DFT results

When tetragonal Na3SbS4 [P-421c, tetragonal] is calculated with GGA-PBEsol, the highest phonon frequency as q → 0 including the nonanalytic term is 387 1/cm.